Crystal, Symmetry, System, Theory, Remark, Energy relative to the R-3m structure [meV/atom]
magnesium peroxide (MgO2), "Fm-3m, no. 225", -, LAK, doubtful: it includes the strain energy of another functional's geometry, 718.6
GeSb2Te4, R3m, -, DFT (PBE), doubtful: it includes the strain energy of another functional's geometry, -111.3
NiAs-type titanium monosulfide, -, -, r2SCAN meta-GGA, doubtful: it includes the strain energy of another functional's geometry, -75.01
bismuth selenide (Bi2Se3), "C2/c, no. 15", -, DFT-LDA, doubtful: it includes the strain energy of another functional's geometry, 92.23
Pb2SSe, R-3m, started as Cm, SevenNet-l3i5 (machine-learned potential), -, 0.00
ordered Mg0.75Zn0.25O, "Pm-3m, no. 221", -, SevenNet-l3i5 (machine-learned potential), -, -3.95
ordered In0.5Ga0.5N, "I-42d, no. 122", -, DFT (PBE), -, -372.4
sodium cobalt oxide (NaCoO2), "P-3m1, no. 164", -, MACE-MPA-0 (machine-learned potential), -, 28.76
wurtzite MgO, P63mc, -, MACE-MPA-0 (machine-learned potential), -, 12.98
ordered Si0.5Ge0.5, "P6_3/mmc, no. 194", -, DFT (PBEsol), doubtful: it includes the strain energy of another functional's geometry, 265.0
AuAlO2, R-3m, started as C2/m, DFT (PBEsol), -, 0.00
silver (Ag), -, -, DFT (PBEsol), doubtful, -0.06
rocksalt silicon carbide, -, -, optB86b-vdW, doubtful: it includes the strain energy of another functional's geometry, -19.79
ordered Sc0.5Al0.5N, "I4_1/amd, no. 141", -, MACE-MPA-0+D3(BJ) (machine-learned potential), -, 58.72
ordered Sn0.5Ge0.5, "P6_3/mmc, no. 194", -, DFT (PBEsol), doubtful: it includes the strain energy of another functional's geometry, 45.92
hcp indium, -, -, SevenNet-0 (machine-learned potential), -, 0.00
CoFe, "Cmmm, no. 65", -, PET-OMat-S (machine-learned potential), -, -85.74
ordered Hf0.5Zr0.5Se2, "Cmmm, no. 65", -, DFT (PBE), -, -186.2
SiSn, Fm-3m, -, LDA (VWN), doubtful: it includes the strain energy of another functional's geometry, 56.90
2H-cadmium iodide, -, -, LDA (VWN), doubtful: it includes the strain energy of another functional's geometry, 0.03
silver bismuth sulfide (AgBiS2), "I4_1/amd, no. 141", -, DFT (PBEsol), -, 40.26
cesium oxide (Cs2O), "Pnnm, no. 58", -, r2SCAN meta-GGA, -, 58.08
NiFe, Pm-3m, -, r2SCAN meta-GGA, doubtful: it includes the strain energy of another functional's geometry, 48.80
AuAg, R-3m, started as CuPt type, PET-OMAD-S (machine-learned potential), -, -19.05